## amorphous oxide with a metal composition of In:Ga:Zn = 4:1:1, H atom (of a hydroxyl; nearest O at 0.977 and 2.25 Å; its O has In at 2.17 Å (which has 5 O), In at 2.24 Å (6 O), In at 2.33 Å (6 O)) at interstitial H (charge +1; as a hydroxyl; nearest metals In at 2.5 Å, In at 2.6 Å, In at 2.8 Å, Ga at 3.1 Å and In at 3.1 Å)
HSE06 on r2SCAN geometries results
remark: such values missed their lab check, which had only other elements; a learned potential made the glass
quadrupole coupling C_Q of ²H: 0.266 MHz
field-gradient asymmetry η: 0.04

## InGaZnO4 with an amorphous structure, H atom (of a hydroxyl; nearest O at 0.979 and 2.07 Å; its O has Ga at 1.92 Å (which has 5 O), Ga at 2.06 Å (5 O)) at interstitial H (charge -1; as a hydroxyl; nearest metals Ga at 2.4 Å, Ga at 2.6 Å, Zn at 2.9 Å, In at 2.9 Å and Zn at 3.0 Å)
r2SCAN results
remark: such values missed their lab check, which had only other elements; a learned potential made the glass; it may ionize in a larger cell; metals trap two of the electrons, and in HSE06 such forms are almost never as stable as charge +1; includes a lasting rearrangement of the glass
quadrupole coupling C_Q of ²H: 0.253 MHz
field-gradient asymmetry η: 0.09

## amorphous oxide with a metal composition of In:Ga:Zn = 3:1:2, H atom (of a hydroxyl; nearest O at 0.973 and 2.39 Å; its O has Zn at 1.99 Å (which has 4 O), In at 2.16 Å (6 O), Ga at 2.30 Å (5 O)) at interstitial H (charge +1; as a hydroxyl; nearest metals Zn at 2.5 Å, In at 2.7 Å, Ga at 2.8 Å, Ga at 3.0 Å and In at 3.1 Å)
LAK on r2SCAN geometries results
remark: such values missed their lab check, which had only other elements; a learned potential made the glass; the structure isn't a minimum in HSE06
quadrupole coupling C_Q of ²H: 0.277 MHz
field-gradient asymmetry η: 0.03

## amorphous In-Ga-Zn oxide (In:Ga:Zn = 2:1:1), H atom (of a hydroxyl; nearest O at 1.004 and 1.61 Å; its O has In at 2.13 Å (which has 6 O), In at 2.18 Å (6 O), In at 2.51 Å (5 O)) at interstitial H (charge -1; as a hydroxyl; nearest metals In at 2.8 Å, In at 2.8 Å, In at 2.9 Å, In at 3.0 Å and In at 3.1 Å)
HSE06 on r2SCAN geometries results
remark: such values missed their lab check, which had only other elements; a learned potential made the glass; it may ionize in a larger cell; metals trap two of the electrons, and in HSE06 such forms are almost never as stable as charge +1; includes a lasting rearrangement of the glass
quadrupole coupling C_Q of ²H: 0.186 MHz
field-gradient asymmetry η: 0.05

## amorphous oxide with a metal composition of In:Ga:Zn = 10:1:1, H atom (neighbours In at 1.77 Å (which has 3 O), In at 2.04 Å (5 O); nearest O at 2.48 and 2.78 Å) at an O vacancy holding two H (charge +2; as one H on metal and a hydroxyl; the missing O was bonded to 3 In; nearest metals In at 1.8 Å, In at 2.3 Å, In at 2.3 Å, In at 3.2 Å and In at 3.6 Å)
HSE06 on r2SCAN geometries results
remark: such values missed their lab check, which had only other elements; a learned potential made the glass
quadrupole coupling C_Q of ²H: 0.068 MHz
field-gradient asymmetry η: 0.32

## amorphous In-Ga-Zn oxide (In:Ga:Zn = 2:1:2), H atom (neighbours In at 1.80 Å (which has 4 O), Zn at 1.80 Å (4 O); nearest O at 2.48 and 2.55 Å) at interstitial H (charge -1; as H on metal; nearest metals In at 1.8 Å, Zn at 1.8 Å, In at 3.0 Å, Zn at 3.1 Å and Zn at 3.2 Å)
HSE06 on r2SCAN geometries results
remark: such values missed their lab check, which had only other elements; a learned potential made the glass; usually not the lowest form at this charge
quadrupole coupling C_Q of ²H: 0.042 MHz
field-gradient asymmetry η: 0.82

## amorphous oxide with a metal composition of In:Ga:Zn = 1:1:4, H atom (of a hydroxyl; nearest O at 0.984 and 1.81 Å; its O has Zn at 2.20 Å (which has 6 O), In at 2.22 Å (5 O), Zn at 2.30 Å (4 O), In at 2.53 Å (5 O)) at interstitial H (charge -1; as a hydroxyl; nearest metals Zn at 2.2 Å, Zn at 2.7 Å, In at 2.7 Å, Zn at 2.7 Å and Zn at 2.8 Å)
LAK on r2SCAN geometries results
remark: such values missed their lab check, which had only other elements; a learned potential made the glass; it may ionize in a larger cell; metals trap two of the electrons, and in HSE06 such forms are almost never as stable as charge +1
quadrupole coupling C_Q of ²H: 0.240 MHz
field-gradient asymmetry η: 0.03

## amorphous oxide with a metal composition of In:Ga:Zn = 4:2:3, H atom (neighbours Ga at 1.73 Å (which has 4 O), In at 1.97 Å (5 O); nearest O at 2.65 and 2.66 Å) at an O vacancy holding one H (charge +1; as H on metal; the missing O was bonded to 2 In and 1 Ga; nearest metals Ga at 1.7 Å, In at 2.2 Å, In at 2.3 Å, Zn at 2.7 Å and Zn at 3.5 Å)
LAK on r2SCAN geometries results
remark: such values missed their lab check, which had only other elements; a learned potential made the glass
quadrupole coupling C_Q of ²H: 0.057 MHz
field-gradient asymmetry η: 0.33

## non-crystalline In-Zn oxide of metal composition In:Zn = 1:2, H atom (neighbours In at 1.86 Å (which has 4 O), In at 1.99 Å (4 O); nearest O at 2.67 and 2.69 Å) at an O vacancy holding one H (charge +1; as H on metal; the missing O was bonded to 4 In; nearest metals In at 1.9 Å, In at 2.2 Å, In at 2.5 Å, Zn at 2.9 Å and In at 2.9 Å)
r2SCAN results
remark: such values missed their lab check, which had only other elements; a learned potential made the glass
quadrupole coupling C_Q of ²H: 0.050 MHz
field-gradient asymmetry η: 0.30

## amorphous oxide with a metal composition of In:Ga:Zn = 5:1:6, H atom (of a hydroxyl; nearest O at 0.994 and 1.73 Å; its O has In at 2.14 Å (which has 5 O), In at 2.20 Å (6 O), Zn at 2.47 Å (5 O)) at interstitial H (charge +1; as a hydroxyl; nearest metals In at 2.5 Å, In at 2.7 Å, In at 2.7 Å, Zn at 2.8 Å and Zn at 3.0 Å)
r2SCAN results
remark: such values missed their lab check, which had only other elements; a learned potential made the glass
quadrupole coupling C_Q of ²H: 0.207 MHz
field-gradient asymmetry η: 0.09

## amorphous oxide with a metal composition of In:Ga:Zn = 2:2:1, H atom (of a hydroxyl; nearest O at 0.976 and 2.04 Å; its O has Zn at 2.00 Å (which has 4 O), In at 2.18 Å (6 O)) at interstitial H (charge +1; as a hydroxyl; nearest metals Zn at 2.4 Å, Zn at 2.4 Å, In at 2.7 Å, In at 3.4 Å and Ga at 3.5 Å)
HSE06 on r2SCAN geometries results
remark: such values missed their lab check, which had only other elements; a learned potential made the glass
quadrupole coupling C_Q of ²H: 0.266 MHz
field-gradient asymmetry η: 0.07

## amorphous oxide with a metal composition of In:Ga:Zn = 1:2:1, H atom (neighbours Zn at 1.70 Å (which has 3 O), In at 1.95 Å (5 O); nearest O at 2.56 and 2.70 Å) at an O vacancy holding two H (charge +2; as one H on metal and a hydroxyl; the missing O was bonded to 1 In, 2 Ga and 1 Zn; nearest metals Zn at 1.8 Å, In at 2.0 Å, Ga at 2.4 Å, Ga at 2.8 Å and Ga at 3.2 Å)
HSE06 on r2SCAN geometries results
remark: such values missed their lab check, which had only other elements; a learned potential made the glass; includes a lasting rearrangement of the glass
quadrupole coupling C_Q of ²H: 0.056 MHz
field-gradient asymmetry η: 0.33